Calculated properties

Within r2SCAN+rVV10, Ta_6/hydroxylated α-Al2O3(0001) with 15.3 μ-OH per nm² (lowest-energy structure found, unreacted with the surface) (remark: this method missed its lab check; rests on an intact structure that is metastable against reacting with the surface) is found to have a binding energy per atom against isolated adatoms (positive if bound) of 3.75 eV, an energy to detach one atom as an isolated adatom of 4.69 eV, an energy per atom relative to the bulk metal of 3.06 eV, a binding energy per atom against free atoms (positive if bound) of 5.25 eV, an energy to split into adsorbed clusters of 4 and 2 atoms of 6.53 eV and an energy to split into adsorbed clusters of 3 and 3 atoms of 7.44 eV.

Within GGA-PBEsol, a 2-atom Pt cluster on Ru(0001), with a quarter layer of O in hcp hollows (2×2) (lowest form found, unreacted with the surface) (remark: the same calculation in r2SCAN+rVV10 missed its lab check; rests on an intact structure that is metastable against reacting with the surface) is found to have a binding energy per atom against isolated adatoms (positive if bound) of 0.18 eV, an energy to detach one atom as an isolated adatom of 0.36 eV and an energy per atom relative to the bulk metal of 1.10 eV.

2-atom Sn cluster on the clean buckled-dimer Si(100)-p(2×2) surface (lowest-energy structure found, unreacted with the surface) was studied in r2SCAN+rVV10 (remark: this method missed its lab check; may include a change of the surface itself), where its binding energy per atom against isolated adatoms (positive if bound) equals 0.29 eV and its energy to detach one atom as an isolated adatom equals 0.58 eV.

Within r2SCAN+rVV10, Rh_2/SiO2(101) (α-cristobalite, 4.9 Si-CH3 nm⁻²) (lowest-energy structure found, unreacted with the surface) (remark: this method missed its lab check; an atom lies within the surface; rests on an intact structure that is metastable against reacting with the surface) is found to have a binding energy per atom against isolated adatoms (positive if bound) of 0.36 eV and an energy to detach one atom as an isolated adatom of 0.71 eV.

a 3-atom Ru cluster on chlorinated monoclinic HfO2(-111), with 2.3 terminal Cl and 6.9 bridging Cl per nm² (best structure found, including reacted configurations) was studied in r2SCAN+rVV10 (remark: this method missed its lab check; may include a change of the surface itself; it reacts with the surface, and a lower structure may well be missing), where its binding energy per atom against isolated adatoms (positive if bound) equals 0.53 eV, its energy per atom relative to the bulk metal equals 2.55 eV and its binding energy per atom against free atoms (positive if bound) equals 4.12 eV.

Within GGA-PBEsol, an adsorbed cobalt cluster of 5 atoms on clean MgO(100) (lowest-energy structure found, unreacted with the surface) (remark: the same calculation in r2SCAN+rVV10 missed its lab check) is found to have a binding energy per atom against isolated adatoms (positive if bound) of 1.90 eV, an energy to detach one atom as an isolated adatom of 2.27 eV, an energy per atom relative to the bulk metal of 2.36 eV, a binding energy per atom against free atoms (positive if bound) of 3.46 eV and an energy to split into adsorbed clusters of 3 and 2 atoms of 2.68 eV.

2-atom Ta nucleus on a substrate-free MoS2 monolayer with one S vacancy for every 16 top S sites (lowest-energy structure found, unreacted with the surface) was studied in rev-vdW-DF2 (remark: the same calculation in r2SCAN+rVV10 missed its lab check; each separated part has a vacancy of its own; rests on an intact structure that is metastable against reacting with the surface; the program warned about an electronic state; the flat form isn't level), where its binding energy per atom against isolated adatoms (positive if bound) equals -0.41 eV and its energy to detach one atom as an isolated adatom equals -0.83 eV.

tin cluster (n = 2) on a bare theta-phase TaN(0001) substrate with an tantalum-terminated surface (lowest-energy structure found, unreacted with the surface) was studied in r2SCAN+rVV10 (remark: this method missed its lab check; the program warned about an electronic state; the slab's magnetism may be an artefact), where its binding energy per atom against isolated adatoms (positive if bound) equals 0.15 eV, its energy to detach one atom as an isolated adatom equals 0.29 eV and its binding energy per atom against free atoms (positive if bound) equals 4.89 eV.

a 6-atom Au nanocluster on a single-layer 1T-HfS2 nanosheet (lowest-energy structure found, unreacted with the surface) was studied in HSE06+D3(BJ)//r2SCAN+rVV10 (remark: the same calculation in r2SCAN+rVV10 missed its lab check; rests on an intact structure that is metastable against reacting with the surface; the program warned about an electronic state; the flat form isn't level), where its binding energy per atom against isolated adatoms (positive if bound) equals 1.25 eV.

a 6-atom Ti cluster on bare TiN(111), ending in Ti (lowest form found, unreacted with the surface) was studied in RPBE (remark: the same calculation in r2SCAN+rVV10 missed its lab check; a larger cell may hold a lower, longer shape; the program warned about an electronic state; the slab's magnetism may be an artefact), where its binding energy per atom against isolated adatoms (positive if bound) equals 0.35 eV and its energy to detach one atom as an isolated adatom equals 0.26 eV.

Within RPBE, Co2 cluster on Ag(111) (lowest-energy structure found, unreacted with the surface) (remark: the same calculation in r2SCAN+rVV10 missed its lab check) is found to have a binding energy per atom against isolated adatoms (positive if bound) of 0.35 eV, an energy to detach one atom as an isolated adatom of 0.69 eV, an energy per atom relative to the bulk metal of 2.13 eV and a binding energy per atom against free atoms (positive if bound) of 2.22 eV.

Within RPBE, Sb4 cluster on Mo(110) (lowest-energy structure found, unreacted with the surface) (remark: the same calculation in r2SCAN+rVV10 missed its lab check; a much lower form may have been missed) is found to have a binding energy per atom against isolated adatoms (positive if bound) of -0.23 eV, an energy to detach one atom as an isolated adatom of -0.45 eV, a binding energy per atom against free atoms (positive if bound) of 3.90 eV and an energy to split into adsorbed clusters of 2 and 2 atoms of -0.48 eV.

Co_3 adsorbed on Si0.5Ge0.5(100)-(2×1) with two H atoms per surface dimer, one at each end (best structure found, including reacted configurations) was studied in GGA-PBEsol (remark: the same calculation in r2SCAN+rVV10 missed its lab check; an atom lies within the surface; includes the cost of raising sunken adatoms to the surface; it reacts with the surface, and a lower structure may well be missing; its magnetic state differs between methods), where its binding energy per atom against isolated adatoms (positive if bound) equals 0.38 eV.

Within RPBE, Au3 cluster on Cu(100) (lowest-energy structure found, unreacted with the surface) (remark: the same calculation in r2SCAN+rVV10 missed its lab check) is found to have a binding energy per atom against isolated adatoms (positive if bound) of 0.06 eV, an energy to detach one atom as an isolated adatom of 0.12 eV, an energy per atom relative to the bulk metal of -0.26 eV and a binding energy per atom against free atoms (positive if bound) of 2.72 eV.

an adsorbed cobalt cluster of 2 atoms on clean GaN(10-10) (lowest-energy structure found, unreacted with the surface) was studied in GGA-PBEsol (remark: the same calculation in r2SCAN+rVV10 missed its lab check), where its binding energy per atom against isolated adatoms (positive if bound) equals 1.04 eV, its energy to detach one atom as an isolated adatom equals 2.08 eV, its energy per atom relative to the bulk metal equals 1.95 eV and its binding energy per atom against free atoms (positive if bound) equals 3.87 eV.

a 6-atom Ru cluster on the bare m-ZrO2(-111) surface (lowest-energy structure found, unreacted with the surface) was studied in HSE06+D3(BJ)//r2SCAN+rVV10 (remark: the same calculation in r2SCAN+rVV10 missed its lab check; rests on an intact structure that is metastable against reacting with the surface; the program warned about an electronic state), where its binding energy per atom against isolated adatoms (positive if bound) equals 1.40 eV.